CaTiTeO6 (P-31c), electrons
functional: r2SCAN with spin–orbit coupling
Seebeck coefficient at 900 K and a carrier concentration of 1e+18 cm⁻³: -700 uV/K
Seebeck coefficient at 900 K and a carrier concentration of 1e+19 cm⁻³: -501 uV/K
Seebeck coefficient at 900 K and a carrier concentration of 1e+20 cm⁻³: -304 uV/K
Seebeck coefficient at 900 K and a carrier concentration of 1e+21 cm⁻³: -112 uV/K

H$_3$La (Fm$\bar{3}$m, #225), electrons
functional: r2SCAN with spin–orbit coupling
remark: The undoped crystal's own electrons and holes change the coefficient by 10 μV/K or more up to 10¹⁹ per cm³ at 300 K, up to 10²⁰ at 600 K and up to 10²⁰ at 900 K, and the second set's often at heavier doping and lower temperature too. Those values, of which some even have their sign reversed, hang on the gap, and on giving electrons and holes the same relaxation time. r2SCAN usually makes a gap too narrow. HSE06 gives these bands a gap of 0.21 eV
Seebeck coefficient at 900 K and a carrier concentration of 1e+18 cm⁻³: 3 uV/K
Seebeck coefficient at 900 K and a carrier concentration of 1e+19 cm⁻³: -19 uV/K
Seebeck coefficient at 900 K and a carrier concentration of 1e+20 cm⁻³: -205 uV/K
Seebeck coefficient at 900 K and a carrier concentration of 1e+21 cm⁻³: -219 uV/K

Ca$_2$O$_7$V$_2$ (P$\bar{1}$, #2), holes
functional: r2SCAN with spin–orbit coupling
remark: The holes are so heavy that they may hop rather than move in bands, which the calculation assumes
Seebeck coefficient at 900 K and a carrier concentration of 1e+18 cm⁻³: 835 uV/K
Seebeck coefficient at 900 K and a carrier concentration of 1e+19 cm⁻³: 636 uV/K
Seebeck coefficient at 900 K and a carrier concentration of 1e+20 cm⁻³: 438 uV/K
Seebeck coefficient at 900 K and a carrier concentration of 1e+21 cm⁻³: 243 uV/K

γ-N$_4$Si$_3$ (Fd$\bar{3}$m, #227), holes
functional: r2SCAN with spin–orbit coupling
Seebeck coefficient at 900 K and a carrier concentration of 1e+18 cm⁻³: 837 uV/K
Seebeck coefficient at 900 K and a carrier concentration of 1e+19 cm⁻³: 639 uV/K
Seebeck coefficient at 900 K and a carrier concentration of 1e+20 cm⁻³: 441 uV/K
Seebeck coefficient at 900 K and a carrier concentration of 1e+21 cm⁻³: 244 uV/K

Ba$_6$O$_8$Zr (Fm$\bar{3}$m, #225), electrons
functional: HSE06 with spin–orbit coupling
Seebeck coefficient at 900 K and a carrier concentration of 1e+18 cm⁻³: -689 uV/K
Seebeck coefficient at 900 K and a carrier concentration of 1e+19 cm⁻³: -492 uV/K
Seebeck coefficient at 900 K and a carrier concentration of 1e+20 cm⁻³: -303 uV/K
Seebeck coefficient at 900 K and a carrier concentration of 1e+21 cm⁻³: -146 uV/K

Al$_2$GaTe$_3$ (C2/m, #12), holes
functional: HSE06 with spin–orbit coupling
Seebeck coefficient at 900 K and a carrier concentration of 1e+18 cm⁻³: 637 uV/K
Seebeck coefficient at 900 K and a carrier concentration of 1e+19 cm⁻³: 439 uV/K
Seebeck coefficient at 900 K and a carrier concentration of 1e+20 cm⁻³: 245 uV/K
Seebeck coefficient at 900 K and a carrier concentration of 1e+21 cm⁻³: 85 uV/K

CaHfS3 (Pnma), electrons
functional: HSE06 with spin–orbit coupling
Seebeck coefficient at 900 K and a carrier concentration of 1e+18 cm⁻³: -708 uV/K
Seebeck coefficient at 900 K and a carrier concentration of 1e+19 cm⁻³: -510 uV/K
Seebeck coefficient at 900 K and a carrier concentration of 1e+20 cm⁻³: -316 uV/K
Seebeck coefficient at 900 K and a carrier concentration of 1e+21 cm⁻³: -132 uV/K

NbO$_8$ScSi$_2$ (I$\bar{4}$m2, #119), holes
functional: HSE06 with spin–orbit coupling
Seebeck coefficient at 900 K and a carrier concentration of 1e+18 cm⁻³: 810 uV/K
Seebeck coefficient at 900 K and a carrier concentration of 1e+19 cm⁻³: 612 uV/K
Seebeck coefficient at 900 K and a carrier concentration of 1e+20 cm⁻³: 415 uV/K
Seebeck coefficient at 900 K and a carrier concentration of 1e+21 cm⁻³: 230 uV/K

As$_2$BaO$_6$ (P$\bar{3}$1m, #162), holes
functional: HSE06 with spin–orbit coupling
Seebeck coefficient at 900 K and a carrier concentration of 1e+18 cm⁻³: 877 uV/K
Seebeck coefficient at 900 K and a carrier concentration of 1e+19 cm⁻³: 679 uV/K
Seebeck coefficient at 900 K and a carrier concentration of 1e+20 cm⁻³: 480 uV/K
Seebeck coefficient at 900 K and a carrier concentration of 1e+21 cm⁻³: 283 uV/K

SrCl2·6H2O (P321), holes
functional: r2SCAN with spin–orbit coupling
Seebeck coefficient at 900 K and a carrier concentration of 1e+18 cm⁻³: 795 uV/K
Seebeck coefficient at 900 K and a carrier concentration of 1e+19 cm⁻³: 596 uV/K
Seebeck coefficient at 900 K and a carrier concentration of 1e+20 cm⁻³: 398 uV/K
Seebeck coefficient at 900 K and a carrier concentration of 1e+21 cm⁻³: 200 uV/K

Rb3CuO2 (P21/c), holes
functional: r2SCAN with spin–orbit coupling
remark: The undoped crystal's own electrons and holes change the coefficient by 10 μV/K or more up to 10¹⁸ per cm³ at 900 K, and the second set's often at heavier doping and lower temperature too. Those values hang on the gap, and on giving electrons and holes the same relaxation time. r2SCAN usually makes a gap too narrow. HSE06 gives these bands a gap of 3.05 eV; The holes are so heavy that they may hop rather than move in bands, which the calculation assumes
Seebeck coefficient at 900 K and a carrier concentration of 1e+18 cm⁻³: 865 uV/K
Seebeck coefficient at 900 K and a carrier concentration of 1e+19 cm⁻³: 679 uV/K
Seebeck coefficient at 900 K and a carrier concentration of 1e+20 cm⁻³: 481 uV/K
Seebeck coefficient at 900 K and a carrier concentration of 1e+21 cm⁻³: 282 uV/K

ordered Mg$_{0.5}$Hg$_{0.5}$Se (Cm, #8), electrons
functional: r2SCAN with spin–orbit coupling
Seebeck coefficient at 900 K and a carrier concentration of 1e+18 cm⁻³: -388 uV/K
Seebeck coefficient at 900 K and a carrier concentration of 1e+19 cm⁻³: -203 uV/K
Seebeck coefficient at 900 K and a carrier concentration of 1e+20 cm⁻³: -74 uV/K

Ba$_2$OSb$_2$Zn$_2$ (P6$_3$/mmc, #194), holes
functional: r2SCAN with spin–orbit coupling
remark: The undoped crystal's own electrons and holes change the coefficient by 10 μV/K or more up to 10¹⁹ per cm³ at 900 K, and the second set's often at heavier doping and lower temperature too. Those values hang on the gap, and on giving electrons and holes the same relaxation time. r2SCAN usually makes a gap too narrow. HSE06 gives these bands a gap of 0.85 eV
Seebeck coefficient at 900 K and a carrier concentration of 1e+18 cm⁻³: 147 uV/K
Seebeck coefficient at 900 K and a carrier concentration of 1e+19 cm⁻³: 308 uV/K
Seebeck coefficient at 900 K and a carrier concentration of 1e+20 cm⁻³: 161 uV/K

BaCa$_2$H$_{14}$Ti$_2$ (I4/mmm, #139), electrons
functional: r2SCAN with spin–orbit coupling
Seebeck coefficient at 900 K and a carrier concentration of 1e+18 cm⁻³: -654 uV/K
Seebeck coefficient at 900 K and a carrier concentration of 1e+19 cm⁻³: -456 uV/K
Seebeck coefficient at 900 K and a carrier concentration of 1e+20 cm⁻³: -262 uV/K
Seebeck coefficient at 900 K and a carrier concentration of 1e+21 cm⁻³: -95 uV/K

Ba$_2$ClInO$_3$ (P4/nmm, #129), holes
functional: r2SCAN with spin–orbit coupling
Seebeck coefficient at 900 K and a carrier concentration of 1e+18 cm⁻³: 664 uV/K
Seebeck coefficient at 900 K and a carrier concentration of 1e+19 cm⁻³: 466 uV/K
Seebeck coefficient at 900 K and a carrier concentration of 1e+20 cm⁻³: 270 uV/K
Seebeck coefficient at 900 K and a carrier concentration of 1e+21 cm⁻³: 114 uV/K

LaNb7O12 (P21/c), holes
functional: r2SCAN with spin–orbit coupling
remark: The undoped crystal's own electrons and holes change the coefficient by 10 μV/K or more up to 10¹⁹ per cm³ at 600 K and up to 10²⁰ at 900 K, and the second set's often at heavier doping and lower temperature too. Those values hang on the gap, and on giving electrons and holes the same relaxation time. r2SCAN usually makes a gap too narrow. In the DFT code and without spin-orbit coupling, HSE06 gives these bands a gap of 1.21 eV
Seebeck coefficient at 900 K and a carrier concentration of 1e+18 cm⁻³: 21 uV/K
Seebeck coefficient at 900 K and a carrier concentration of 1e+19 cm⁻³: 125 uV/K
Seebeck coefficient at 900 K and a carrier concentration of 1e+20 cm⁻³: 289 uV/K
Seebeck coefficient at 900 K and a carrier concentration of 1e+21 cm⁻³: 118 uV/K

BaO$_4$SrTi (I4mm, #107), electrons
functional: r2SCAN with spin–orbit coupling
Seebeck coefficient at 900 K and a carrier concentration of 1e+18 cm⁻³: -640 uV/K
Seebeck coefficient at 900 K and a carrier concentration of 1e+19 cm⁻³: -442 uV/K
Seebeck coefficient at 900 K and a carrier concentration of 1e+20 cm⁻³: -244 uV/K
Seebeck coefficient at 900 K and a carrier concentration of 1e+21 cm⁻³: -65 uV/K

ZnTe (P63mc), holes
functional: r2SCAN with spin–orbit coupling
Seebeck coefficient at 900 K and a carrier concentration of 1e+18 cm⁻³: 599 uV/K
Seebeck coefficient at 900 K and a carrier concentration of 1e+19 cm⁻³: 401 uV/K
Seebeck coefficient at 900 K and a carrier concentration of 1e+20 cm⁻³: 212 uV/K
Seebeck coefficient at 900 K and a carrier concentration of 1e+21 cm⁻³: 74 uV/K

AsSbSnZn (Cc, #9), holes
functional: r2SCAN with spin–orbit coupling
remark: The undoped crystal's own electrons and holes change the coefficient by 10 μV/K or more up to 10¹⁸ per cm³ at 300 K, up to 10¹⁹ at 600 K and up to 10¹⁹ at 900 K, and the second set's often at heavier doping and lower temperature too. Those values, of which some even have their sign reversed, hang on the gap, and on giving electrons and holes the same relaxation time. r2SCAN usually makes a gap too narrow. HSE06 gives these bands a gap of 0.45 eV
Seebeck coefficient at 900 K and a carrier concentration of 1e+18 cm⁻³: -90 uV/K
Seebeck coefficient at 900 K and a carrier concentration of 1e+19 cm⁻³: 116 uV/K
Seebeck coefficient at 900 K and a carrier concentration of 1e+20 cm⁻³: 189 uV/K
Seebeck coefficient at 900 K and a carrier concentration of 1e+21 cm⁻³: 84 uV/K

C$_8$H$_8$BF$_2$LiN$_2$O$_4$ (P2$_1$/m, #11), holes
functional: HSE06 with spin–orbit coupling
remark: The holes are so heavy that they may hop rather than move in bands, which the calculation assumes
Seebeck coefficient at 900 K and a carrier concentration of 1e+18 cm⁻³: 775 uV/K
Seebeck coefficient at 900 K and a carrier concentration of 1e+19 cm⁻³: 577 uV/K
Seebeck coefficient at 900 K and a carrier concentration of 1e+20 cm⁻³: 377 uV/K
Seebeck coefficient at 900 K and a carrier concentration of 1e+21 cm⁻³: 170 uV/K

Y3Au3Sb4 (I-43d), electrons
functional: HSE06 with spin–orbit coupling
Seebeck coefficient at 900 K and a carrier concentration of 1e+18 cm⁻³: -474 uV/K
Seebeck coefficient at 900 K and a carrier concentration of 1e+19 cm⁻³: -415 uV/K
Seebeck coefficient at 900 K and a carrier concentration of 1e+20 cm⁻³: -235 uV/K
Seebeck coefficient at 900 K and a carrier concentration of 1e+21 cm⁻³: -81 uV/K

Li3NbO4 (I-43m), electrons
functional: HSE06 with spin–orbit coupling
Seebeck coefficient at 900 K and a carrier concentration of 1e+18 cm⁻³: -750 uV/K
Seebeck coefficient at 900 K and a carrier concentration of 1e+19 cm⁻³: -552 uV/K
Seebeck coefficient at 900 K and a carrier concentration of 1e+20 cm⁻³: -354 uV/K
Seebeck coefficient at 900 K and a carrier concentration of 1e+21 cm⁻³: -160 uV/K

SrZn(CN2)2 (Cmcm), holes
functional: r2SCAN with spin–orbit coupling
Seebeck coefficient at 900 K and a carrier concentration of 1e+18 cm⁻³: 746 uV/K
Seebeck coefficient at 900 K and a carrier concentration of 1e+19 cm⁻³: 548 uV/K
Seebeck coefficient at 900 K and a carrier concentration of 1e+20 cm⁻³: 351 uV/K
Seebeck coefficient at 900 K and a carrier concentration of 1e+21 cm⁻³: 165 uV/K

CsF$_3$Sn (Pnma, #62), holes
functional: HSE06 with spin–orbit coupling
Seebeck coefficient at 900 K and a carrier concentration of 1e+18 cm⁻³: 766 uV/K
Seebeck coefficient at 900 K and a carrier concentration of 1e+19 cm⁻³: 568 uV/K
Seebeck coefficient at 900 K and a carrier concentration of 1e+20 cm⁻³: 370 uV/K
Seebeck coefficient at 900 K and a carrier concentration of 1e+21 cm⁻³: 178 uV/K

FLiO$_4$SiSr$_2$ (P2$_1$/m, #11), holes
functional: r2SCAN with spin–orbit coupling
Seebeck coefficient at 900 K and a carrier concentration of 1e+18 cm⁻³: 813 uV/K
Seebeck coefficient at 900 K and a carrier concentration of 1e+19 cm⁻³: 614 uV/K
Seebeck coefficient at 900 K and a carrier concentration of 1e+20 cm⁻³: 416 uV/K
Seebeck coefficient at 900 K and a carrier concentration of 1e+21 cm⁻³: 224 uV/K

Ge$_2$N$_3$Na (Cmc2$_1$, #36), electrons
functional: r2SCAN with spin–orbit coupling
Seebeck coefficient at 900 K and a carrier concentration of 1e+18 cm⁻³: -476 uV/K
Seebeck coefficient at 900 K and a carrier concentration of 1e+19 cm⁻³: -281 uV/K
Seebeck coefficient at 900 K and a carrier concentration of 1e+20 cm⁻³: -114 uV/K

HfO$_2$ (P4$_2$/nmc, #137), holes
functional: HSE06 with spin–orbit coupling
Seebeck coefficient at 900 K and a carrier concentration of 1e+18 cm⁻³: 907 uV/K
Seebeck coefficient at 900 K and a carrier concentration of 1e+19 cm⁻³: 708 uV/K
Seebeck coefficient at 900 K and a carrier concentration of 1e+20 cm⁻³: 510 uV/K
Seebeck coefficient at 900 K and a carrier concentration of 1e+21 cm⁻³: 314 uV/K

TeSe5 (C2), electrons
functional: HSE06 with spin–orbit coupling
Seebeck coefficient at 900 K and a carrier concentration of 1e+18 cm⁻³: -581 uV/K
Seebeck coefficient at 900 K and a carrier concentration of 1e+19 cm⁻³: -388 uV/K
Seebeck coefficient at 900 K and a carrier concentration of 1e+20 cm⁻³: -222 uV/K
Seebeck coefficient at 900 K and a carrier concentration of 1e+21 cm⁻³: -122 uV/K

Ba$_2$PSbZn (P2$_1$/m, #11), holes
functional: r2SCAN with spin–orbit coupling
remark: The undoped crystal's own electrons and holes change the coefficient by 10 μV/K or more up to 10¹⁸ per cm³ at 600 K and up to 10¹⁹ at 900 K, and the second set's often at heavier doping and lower temperature too. Those values hang on the gap, and on giving electrons and holes the same relaxation time. r2SCAN usually makes a gap too narrow. HSE06 gives these bands a gap of 0.92 eV
Seebeck coefficient at 900 K and a carrier concentration of 1e+18 cm⁻³: 198 uV/K
Seebeck coefficient at 900 K and a carrier concentration of 1e+19 cm⁻³: 323 uV/K
Seebeck coefficient at 900 K and a carrier concentration of 1e+20 cm⁻³: 167 uV/K
Seebeck coefficient at 900 K and a carrier concentration of 1e+21 cm⁻³: 23 uV/K

alpha-O$_9$P$_2$Zr$_2$, holes
functional: HSE06 with spin–orbit coupling
Seebeck coefficient at 900 K and a carrier concentration of 1e+18 cm⁻³: 814 uV/K
Seebeck coefficient at 900 K and a carrier concentration of 1e+19 cm⁻³: 615 uV/K
Seebeck coefficient at 900 K and a carrier concentration of 1e+20 cm⁻³: 417 uV/K
Seebeck coefficient at 900 K and a carrier concentration of 1e+21 cm⁻³: 220 uV/K

CuOSeY (P4/nmm, #129), electrons
functional: HSE06 with spin–orbit coupling
Seebeck coefficient at 900 K and a carrier concentration of 1e+18 cm⁻³: -490 uV/K
Seebeck coefficient at 900 K and a carrier concentration of 1e+19 cm⁻³: -296 uV/K
Seebeck coefficient at 900 K and a carrier concentration of 1e+20 cm⁻³: -141 uV/K

ordered Mg$_{0.5}$Zn$_{0.5}$Se (P$\bar{4}$m2, #115), holes
functional: HSE06 with spin–orbit coupling
Seebeck coefficient at 900 K and a carrier concentration of 1e+18 cm⁻³: 711 uV/K
Seebeck coefficient at 900 K and a carrier concentration of 1e+19 cm⁻³: 513 uV/K
Seebeck coefficient at 900 K and a carrier concentration of 1e+20 cm⁻³: 318 uV/K
Seebeck coefficient at 900 K and a carrier concentration of 1e+21 cm⁻³: 151 uV/K